Calculated properties

HSE06 run on orthorhombic CaPtAgGe2 in F222, constrained to the SrPtAgGe2 lattice finished: density of states within about 0.2 eV of the Fermi level = 0.372 states/eV per atom
PBEsol run on tetragonal CeTeCl in P4/nmm finished: density of states within about 0.2 eV of the Fermi level = 2.868 states/eV per atom, spin polarisation near the Fermi level = 98.51 %, largest spin moment on one atom = 0.951 μB
HSE06 run on hexagonal Mg2PdAl in P6_3/mmc finished: density of states within about 0.2 eV of the Fermi level = 0.248 states/eV per atom
r2SCAN+SOC run on orthorhombic MgY2Ir2 in Immm, under 1.5 GPa finished: density of states within about 0.2 eV of the Fermi level = 0.453 states/eV per atom
PBEsol run on tetragonal ZrPd in P4/nmm finished: density of states within about 0.2 eV of the Fermi level = 0.842 states/eV per atom, shear modulus (Hill average) = 50.04 GPa, Young's modulus (Hill average) = 133.9 GPa, elastic constant C11 = 169.8 GPa, elastic constant C12 = 132.5 GPa, elastic constant C13 = 106.5 GPa
HISS run on hexagonal Ni2GaSi in P6_3/mmc finished: density of states within about 0.2 eV of the Fermi level = 0.217 states/eV per atom
HSEsol run on hexagonal ScNi2Al in P6_3/mmc finished: density of states within about 0.2 eV of the Fermi level = 0.559 states/eV per atom
r2SCAN+D3(BJ)-ATM run on tetragonal Hf3PdAg2 in P4/mmm finished: density of states within about 0.2 eV of the Fermi level = 1.060 states/eV per atom
TM run on tetragonal YCoNiB2 in I-4m2 finished: density of states within about 0.2 eV of the Fermi level = 0.456 states/eV per atom
r²SCAN run on cubic Rh2CuSi in Fm-3m finished: density of states within about 0.2 eV of the Fermi level = 0.364 states/eV per atom, mean Fermi velocity = 5.551 10⁵ m/s, Drude plasma energy (mean over directions) = 5.497 eV, resistivity times mean free path, ρλ (mean over directions) = 11.66 10⁻¹⁶ Ω m²
r²SCAN run on orthorhombic In2Au4SbBi in Fmmm (remark: doubtful) finished: density of states within about 0.2 eV of the Fermi level = 0.432 states/eV per atom
MS-PBEl run on trigonal SbGa3N2As2 in P3m1 finished: density of states within about 0.2 eV of the Fermi level = 0.224 states/eV per atom